DFT results

NbMoAl2 [P4mm, tetragonal] by LDA → density of states within about 0.4 eV of the Fermi level 0.693 states/eV per atom, energy of mixing from MoAl and NbAl in the P4/nmm structure 6.527 meV/atom